- AsBrInTl (space group Fmmm, No. 69), (100) in-plane biaxial strain of +2%: PBEsol longest As–X distance (X = first-shell neighbor) 2.646 Å, strain perpendicular to the (100) plane -1.182 %
- As₂S₂Sc₂Zr (space group Pmmm, No. 47), (010) in-plane biaxial strain of +3%: PBEsol longest As–X distance (X = first-shell neighbor) 2.730 Å, strain perpendicular to the (010) plane -0.747 %
- AsPTa₂ (space group Imm2, No. 44), +0.75% uniaxial deformation along [100]: PBE longest As–X distance (X = first-shell neighbor) 2.624 Å, mean strain normal to the load axis -0.236 %
- As₇Ga₅In₂ (space group P1, No. 1), (100) in-plane biaxial strain of +1.2%: r2SCAN longest As–X distance (X = first-shell neighbor) 2.643 Å, strain perpendicular to the (100) plane -0.714 %
- Nb2AsP (space group Imm2), -0.75% uniaxial strain along [001]: PBEsol longest As–X distance (X = first-shell neighbor) 2.599 Å, mean strain normal to the load axis 0.200 %
- AsSSe₂Tl₃ (space group Cm, No. 8), (001) in-plane biaxial strain of +1.5%: PBEsol longest As–X distance (X = first-shell neighbor) 2.428 Å, strain perpendicular to the (001) plane -1.587 %
- AsBrPbSr (space group Pmm2, No. 25): PBE+D3(BJ) longest As–X distance (X = first-shell neighbor) 2.996 Å
- ZnSnPAs (space group Pmm2), -1% uniaxial strain along [010]: PBE longest As–X distance (X = first-shell neighbor) 2.630 Å, mean strain normal to the load axis 0.243 %
- Al4P3As (space group Cm), -3.6% uniaxial strain along [010]: r2SCAN longest As–X distance (X = first-shell neighbor) 2.442 Å, mean strain normal to the load axis 0.865 %
- Al₅As₄GaSb₂ (space group P1, No. 1), (100) in-plane biaxial strain of +2%: PBE longest As–X distance (X = first-shell neighbor) 2.568 Å, strain perpendicular to the (100) plane -1.037 %
- Se3As2S11 (space group P-1): PBE+D3(BJ) longest As–X distance (X = first-shell neighbor) 2.258 Å
- In2AlAs3 (space group Cc), -1% biaxial strain in the (010) plane: PBEsol longest As–X distance (X = first-shell neighbor) 2.634 Å, strain perpendicular to the (010) plane 0.720 %